Calculated properties

We ran r2SCAN+rVV10 on the etch step (*O)2SiF(OH) + HF(g) + NH3(g) → (*O)2SiF2 + H2O(g) + NH3(g) (HF replacing OH, with NH3 as the proton's relay) on amorphous SiO2 with 4.1 OH per nm² (at a site where one Si atom starts bonded to F at 1.59, O at 1.59, O at 1.61, O at 1.63 Å, 1.45 nm² cell) (remark: a proton is already shared or passed in the adsorbed state; one patch of a glass that a learned potential made; one site of one small amorphous model; the reference surface relaxed to a lower form; the surface is metastable, as it has a lower form) and found that its zero-point vibrational energy correction to the coadsorption energy of both reactants before reaction is 0.21 eV.
When the etch step *Al + *OH + HCl(g) + H2O(g) → *Al-Cl + H2O(g) + H2O(g) (HCl turning OH into H2O, with H2O as the proton's relay) on (10-10) surface of AlN with one OH bonded to each outermost aluminum atom and one H to each outermost nitrogen atom (A_cell = 0.93 nm²) is calculated with r2SCAN+rVV10 (remark: the surface is metastable, as it has a lower form), the E_coads(with ZPE) − E_coads(without ZPE) for both molecules before reaction is 0.16 eV and the ZPE contribution to the overall reaction energy (reactants and products both separated) is 0.05 eV.